According to r²SCAN, Ni2Rh6Zn in C2/c has a site moments (Ni) of 0.95 μB.
According to r²SCAN, C1 Se1 Ti1 Zr1 in P-3m1 has an electrons per atom (filled shells, Zr 4d) of 3.0, a band centre from the Fermi level (filled shells, Zr 4d) of -3.53 eV, an electrons per atom (filled shells, Ti 3d) of 2.8, a band centre from the Fermi level (filled shells, Ti 3d) of -2.74 eV, an electrons per atom (filled shells, C 2p) of 3.4 and a band centre from the Fermi level (filled shells, C 2p) of -3.45 eV.
At the r²SCAN level, LiSbSiO5 in C2/c shows a nearest neighbours (Si–O) of 1.62 Å, a nearest neighbours (Li–O) of 1.89 Å and a nearest neighbours (Sb–O) of 1.94 Å.
At the r2SCAN+rVV10 level, C$_{16}$H$_{10}$F$_{2}$O$_{3}$ in P-1 shows an energy above hull of 305 meV/atom, a cohesive energy of 5.32 eV/atom and a density of 1.67 g/cm³.
According to r²SCAN, Cu2 Ga1 Rh1 in F-43m has a states at the Fermi level per eV per atom of its element (Cu 3d) of 0.14, a states at the Fermi level per eV per atom of its element (Rh 4d) of 0.76, a states at the Fermi level per eV per atom of its element (Ga 4s) of 0.051 and a states at the Fermi level per eV per atom of its element (Ga 4p) of 0.42.
At the r²SCAN level, PdPtZn in Cm shows an interband ε2 (3 eV) of 10 and an interband ε2 (5 eV) of 5.6.
At the r2SCAN+rVV10 level, Bi4 Ca12 N3 S1 in Im-3m shows a shear modulus of 41.9 GPa, a Young's modulus of 99.9 GPa, a Poisson ratio of 0.19, a density of 4.70 g/cm³, a hydrostatic bulk modulus of 54.2 GPa and a universal anisotropy index of 0.01.
According to r²SCAN, Au9 Cu1 In2 in P4/mmm has a nearest neighbours (Au–Au) of 2.82 Å, a nearest neighbours (Cu–Au) of 2.82 Å and a nearest neighbours (Au–In) of 2.94 Å.
According to r²SCAN, FeCo5 in P-1 has a plasma frequency of 7.56 eV, a rms Fermi velocity of 5.47 ×10⁵ m/s, a resistivity times mean free path of 6.09 ×10⁻¹⁶ Ω m², a lowest plasma frequency of 6.99 eV, a highest plasma frequency of 8.10 eV and a resistivity times mean free path along best axis of 5.02 ×10⁻¹⁶ Ω m².
At the r2SCAN+U shifted to the HSE06 gap level, Ba1 Mn3 O12 P3 in Imma shows a refractive index at 589 nm (along a) of 1.36, a refractive index at 589 nm (along b) of 1.74 and a refractive index at 589 nm (along c) of 1.72.
According to r²SCAN, KNaAmTaO5 in P4/nmm has a net moment of 0.00 μB per atom.
At the HSE06 level, MnCr2Te4 in Fd-3m shows a calculated least direct gap of 1.04 eV.
At the r²SCAN level, In2 Sn9 Sr3 in Immm shows a resistivity times mean free path along worst axis of 29.8 ×10⁻¹⁶ Ω m².
At the r²SCAN level, B2 Hf1 Rh5 Sc2 in P4/mbm shows an electrons per atom (filled shells, B 2p) of 2.5 and a band centre from the Fermi level (filled shells, B 2p) of -4.54 eV.
According to r2SCAN+rVV10, Ca2 Pa1 Rb3 Se6 in C2/m has a nearest neighbours (Pa–Se) of 2.80 Å, a nearest neighbours (Ca–Se) of 2.97 Å and a nearest neighbours (Rb–Se) of 3.38 Å.
According to r2SCAN+rVV10, Ge3 Se1 Te3 Y8 in R-3m has an elastic constant (C11) of 122 GPa, an elastic constant (C12) of 32.6 GPa, an elastic constant (C13) of 43.7 GPa, an elastic constant (C33) of 97.9 GPa, an elastic constant (C44) of 54.2 GPa and an elastic constant (C14) of -18.5 GPa.
At the r²SCAN level, Al15 Au3 Cu2 Y5 in I4mm shows an interband ε2 (3 eV) of 18 and an interband ε2 (5 eV) of 6.7.
According to r²SCAN, As4 Ir1 Ni3 Sr2 in P-4m2 has an electrons per atom (filled shells, Ni 3d) of 8.9, a band centre from the Fermi level (filled shells, Ni 3d) of -2.13 eV, an electrons per atom (filled shells, Ir 5d) of 8.2, a band centre from the Fermi level (filled shells, Ir 5d) of -3.02 eV, an electrons per atom (filled shells, As 4s) of 1.7 and a band centre from the Fermi level (filled shells, As 4s) of -11.69 eV.
According to r2SCAN+U, Mn3Al2Si3O12 in Ia-3d has an electrons per atom (filled shells, O 2p) of 5.2 and a band centre from the valence band top (filled shells, O 2p) of -3.77 eV.
At the r²SCAN level, Fe1 Ge1 Mn1 in P-62m shows a plasma frequency of 3.12 eV, a rms Fermi velocity of 2.88 ×10⁵ m/s, a resistivity times mean free path of 21.4 ×10⁻¹⁶ Ω m², a lowest plasma frequency of 2.89 eV, a highest plasma frequency of 3.53 eV and a resistivity times mean free path along best axis of 14.7 ×10⁻¹⁶ Ω m².
According to r²SCAN, Ga1 Ir2 Ni1 in P4/mmm has a mean Bader basin volume (Ir) of 16.8 Å³, a mean Bader basin volume (Ni) of 9.5 Å³ and a mean Bader basin volume (Ga) of 9.3 Å³.
According to r²SCAN, CuAgAuZn3 in P21/m has a field gradient Vzz (Cu) of 1.44 ×10²¹ V/m², a field gradient's asymmetry (Cu) of 0.29, a quadrupole coupling size (Cu) of 7.66 MHz, a highest NQR line (Cu) of 3.88 MHz, a field gradient Vzz (Ag) of 3.32 ×10²¹ V/m² and a field gradient's asymmetry (Ag) of 0.63.
At the r²SCAN level, Ti2 Y1 in Cmcm shows a unscreened plasma energy of free electrons of 2.15 eV, a least unscreened plasma energy over polarisations of 1.63 eV, a lowest plasmon of 14.29 eV, a sunlight absorbed by an opaque piece of 44 %, a daylight through a 10 nm film of 21 % and a width of hyperbolic range of 0.00 eV.
At the r²SCAN level, Cs1 Mo1 O6 P1 in Fddd shows a bulk modulus of 50 GPa.
At the r2SCAN+SOC level, At1 H4 Rb5 in C2/m shows a valence spin splitting of 0.00 meV, a valence spin splitting coefficient α of 0.00 eV Å, a conduction spin splitting of 0.00 meV and a conduction spin splitting coefficient α of 0.00 eV Å.
At the r²SCAN level, Ag3 Ge1 Sc2 Se6 in C2/m shows a reflectance (450 nm) of 39 %, a reflectance (550 nm) of 34 %, a reflectance (633 nm) of 32 % and a reflectance (650 nm) of 33 %.
According to r2SCAN+SOC, C$_{18}$H$_{16}$O$_{6}$ in P-1 has a r2SCAN gap with the coupling of 1.47 eV.
According to r2SCAN+rVV10, C$_{2}$H$_{8}$Mn$_{2}$N$_{2}$Se$_{2}$ in Pbca has a net moment of 0.00 μB per atom.
According to r²SCAN, C1 Mn2 Ni4 Zn2 in I4/mmm has a resistivity times mean free path along worst axis of 36.4 ×10⁻¹⁶ Ω m².
According to HSE06, N1 Sb1 U1 in P4/nmm has a calculated band gap of 0.00 eV.
According to r2SCAN+rVV10, Sc1 Se2 Tl1 in R-3m has a bulk over shear modulus of 1.70, a longitudinal sound speed of 3.71 km/s, a transverse sound speed of 2.13 km/s, a mean sound speed of 2.36 km/s, a Debye temperature of 239 K and a minimum lattice thermal conductivity of 0.51 W/(m K).
According to r2SCAN+rVV10, C$_{14}$H$_{12}$CoN$_{8}$ in P-1 has an effective density of valence states at 300 K of 4.7e+20 per cm³, a distance to the next valence band of its spin of 0.04 eV and a distance to the valence top of the other spin of 0.08 eV.